[PET-OMAD-S (machine-learned potential)] orthorhombic ZrTiSi₄ (F222): volume per atom = 15 Å³/atom
[PBE] rock-salt lutetium bismuthide: volume per atom = 30 Å³/atom
[PET-OMat-S (machine-learned potential)] trigonal InGaNSb (P3m1): volume per atom = 22 Å³/atom
[MACE-MPA-0 (machine-learned potential)] SnGe4 (C2/m): volume per atom = 25 Å³/atom
[PBEsol] monoclinic BiSb₃SeTe₅ (Cm): volume per atom = 31 Å³/atom
[r2SCAN] Li2AlInTe4 (I-4): volume per atom = 32 Å³/atom
[PBEsol] rhombohedral K₂Na₃CuSb₂ (R3m): volume per atom = 29 Å³/atom
[PET-OMAD-S (machine-learned potential)] SnSi3 (I-42d): volume per atom = 18 Å³/atom
[PET-OMat-S (machine-learned potential)] monoclinic Ge₂Bi₂SeTe₄ (Cm): volume per atom = 33 Å³/atom
[PBE] monoclinic Cu₃In₂AlO₆ (C2/m): volume per atom = 13 Å³/atom
[PET-OMat-S (machine-learned potential)] tetragonal Pd₅Pt₇Zn₂Al₂ (I4̄2m): volume per atom = 15 Å³/atom
[PBEsol] ZnSnCTe (R3m): volume per atom = 21 Å³/atom